r2SCAN ΔSCF on r2SCAN+rVV10 geometries run on hydroxylated wurtzite ZnO(0001) surface with 5.6 OH per nm² in bridge sites, surface Zn atom (bonded to 5 O; 1.1 Å below the adsorbate-free surface's top heavy atom; one of 2 alike) beside intact adsorbed aniline, coverage = 0.92/nm2 (remark: the slab has an unscreened polarization field; a bond of the surface opens) finished: final-state component of the Zn 2p3/2 CLS (referenced to the substrate line) = 0.34 eV